First-principles data

Crystal, Symmetry, Functional, Energy of formation [eV per atom], measured
magnesium sulfide MgS, P6₃mc, PET-MAD-S 1.6 (machine-learned potential), -1.68, MgS (Fm-3m): formation enthalpy = -346 kJ/mol (298.15 K)